Computed values

Within r2SCAN, an In atom (bonded to 5 O; 3.16 Å from the defect) at an O vacancy (charge +2; the missing O was bonded to 3 In; nearest metals In at 2.1 Å, In at 2.2 Å, In at 2.2 Å, Zn at 3.0 Å and In at 3.2 Å) in amorphous-phase InGaZnO4 (remark: such values missed their lab check, which had only other elements; a learned potential made the glass) is found to have a ¹¹⁵In quadrupole coupling C_Q (eQV_zz/h) of 191 MHz and an EFG asymmetry parameter η of 0.74.

A vacancy of O in HfSiO4 (I41/amd) (net spin 0 μB at charge +2 and 1 μB at charge +1) was studied in DD-r2SCAN (remark: one charge is never the lowest (negative U); one vibration describes it poorly; such barriers missed their lab check, and real ones can be far lower), where its classical barrier for hole capture at charge state +1 (configuration-coordinate diagram) equals 0.73 eV and its Marcus barrier for hole capture in charge state +1 equals 0.33 eV.

Hf(NH3)F3 on Hf/N-terminated HfN(100) was studied in RPBE//rev-vdW-DF2 (remark: the same calculation in rev-vdW-DF2 missed its lab check; the program warned about an electronic state), where its ΔE_f [Hf(s), HF(g), NH3(g), H2(g) reference] equals -6.40 eV.

Within HISS, nitrogen vacancy near the Si3N4/Si(111) interface (a-Si3N4, 3.6 Å from interface 2, 3-Si-bonded site, E_F at Si VBM, chemical potential from the N2 molecule) (remark: one site in one model; not converged with the cell's size; not checked against measurements) is found to have a formation energy, charge state -1 of 4.25 eV.

Ba-substituted perovskite SrTiO3 (7 Ba on Sr sites per 8 formula units) (single SQS realization in space group R3m, no external stress, a ≤ b ≤ c in the pseudocubic frame) was studied in PBEsol (remark: not checked against measurements), where its lattice parameter a equals 3.978 angstrom, its b-axis lattice constant equals 3.978 angstrom, its c-axis length equals 3.978 angstrom, its V_cell/Z equals 62.94 Å³, its ⟨B–X–B⟩ angle (B = octahedral cation, X = bridging anion) equals 172.7 degrees and its largest cell-angle deviation Δθ_max from 90° equals 0.1 degrees.

one Ir adatom at the triangular-microfaceted B step of the Rh(111) surface was studied in r2SCAN+rVV10 (remark: this method missed its lab check on metal adatoms; the adatom is metastable, as it's lower once it enters or rearranges the surface; the slab's magnetism may be an artefact), where its energy change on adsorbing a free atom at the step's foot (negative if bound) equals -6.387 eV.

Within ωB97M-V/C-PCM//B3LYP-D4, hydrolytic cleavage of the gallium–arsenic bond of the GaAs model compound GaCl2(H2O)-AsH2 by H3O⁺ in aqueous acid (hydrolysis reaction, 3 additional explicit waters, etchant concentration 1 mol/L) (remark: this method missed its lab check; includes the metal's uptake of water; the metal may hold too few waters) is found to have a Gibbs energy change ΔG for forming the prereaction complex from the separated reactants at 25 °C of 41.5 kJ mol⁻¹, a ΔG(TS1) vs. separated reactants (H transfer, 25 °C) of 75.8 kJ mol⁻¹, a free energy of the intermediate with respect to the isolated reactants at 25 °C (bond unbroken, no new group on the metal center except water) of 58.4 kJ mol⁻¹ and a Gibbs free energy of the product complex relative to the separated reactants at 25 °C of 28.4 kJ mol⁻¹.

Within r2SCAN-D4//ωB97X-D3(BJ), the gas-phase dissociative ionization e⁻ + ClF → Cl + F⁺ + 2 e⁻ (remark: not checked against measurements) is found to have a thermodynamic energy threshold E_thr at 0 K of 20.12 eV.

the reaction Co(NO)* → Co* + NO* on Co/Si-terminated CoSi(100) precovered with 15.4 Si per nm² (simulation cell of 1.17 nm² in the surface plane) was studied in optB88-vdW//rev-vdW-DF2 (remark: this method puts whole depositions too far uphill; the surface itself rearranges; the layer rearranges into a higher form than its reference, and a lower one may exist), where its surface reaction energy ΔE, each adsorbate in its own cell equals -0.97 eV.

Within rev-vdW-DF2, an ordered monolayer of the carboxylic acid C11H5F17O2 (R-COOH → RCOO* + ½ H2, R = 1H,1H,2H,2H-perfluorodecyl) on clean Mo(110) single-crystal surface (3.58 molecules/nm², 1 per cell) (remark: this kind of calculation missed its lab check; such tilts were far too large; a carboxylate has bent over, and binds through its carbon too) is found to have an inclination of the molecular tails to the surface normal of 25 degrees.

The reaction Si-O + HCl → Si-Cl + H-O of one molecule with one Si-O bond in amorphous Si2N2O (at one 1.63 Å bond picked for a low transition state, with the attacked Si bonded to 3 O and 1 N, and the leaving O to 2 Si at an angle of 122° to the bond, at the transition state) was studied in r2SCAN+rVV10 (remark: a learned potential made the glass; the attacked bond doesn't fully break), where its partial charge of the attacked silicon from Bader analysis equals 3.15 e, its QTAIM charge of the leaving O atom equals -1.56 e, its Bader effective charge of the Cl atom originating from the molecule equals -0.56 e and its atoms-in-molecules (AIM) net charge of the transferred hydrogen equals 0.53 e.

Within ωB97M-V/SMD//B3LYP-D4, the aqueous oxidation of the Si-Ge bond of Si(GeH3)2F-GeH3 (a cluster model of SiGe) by HO2⁻ (3 further explicit waters, etchant at 1 mol/L, multistep oxidation) (remark: this method missed its lab check) is found to have a Gibbs energy change ΔG for forming the prereaction complex from the separated reactants at 25 °C of 16.7 kJ mol⁻¹, a free energy of the adduct intermediate relative to the isolated reactants at 25 °C of -30.7 kJ mol⁻¹, a G(TS2) − G(separated reactants) at 25 °C (TS2: Ge–O formation, Si–Ge and O–O cleavage, H transfer) of 1.3 kJ mol⁻¹ and a Gibbs free energy of the product complex relative to the separated reactants at 25 °C of -454.2 kJ mol⁻¹.

splitting of adsorbed CH into adsorbed carbon and adsorbed H on Si-terminated Mo3Si(110) was studied in optB88-vdW//rev-vdW-DF2 (remark: not checked against measurements), where its surface reaction energy ΔE, each adsorbate in its own cell equals 1.10 eV.

Within RPBE//rev-vdW-DF2, the reaction AlH2(CH3)* → AlH2* + CH3* on Al-terminated θ-CuAl2(001) (remark: this method puts whole depositions too far uphill) is found to have a surface reaction energy ΔE, each adsorbate in its own cell of 0.27 eV.

O-vacancy defect near the interface of an amorphous ZrO2 film on amorphous Al2O3 (at a depth of 5.6 Å in amorphous ZrO2 from interface 2, 3-fold coordinated by Zr) was studied in HSE06 (remark: one site in one model), where its integrated spin density in charge state +1 equals 1 Bohr magnetons, its closest Zr–Zr distance across the vacancy at charge +1 equals 3.51 angstrom and its maximum on-site spin moment from Hirshfeld partitioning, on Zr, charge state +1 equals 0.32 Bohr magnetons.

A Ga atom (bonded to 1 H at 1.61 Å and 3 N at 1.96 to 1.98 Å; 0.6 Å into the Al0.25Ga0.75N from the interface at the metal face (0001) of Al0.25Ga0.75N) in a stack of Al0.25Ga0.75N capped with Si3N4 on its polar surfaces was studied in HSE06 (remark: one small model of the interface), where its gallium partial atomic charge (IAO scheme, ground state) equals 0.70 e.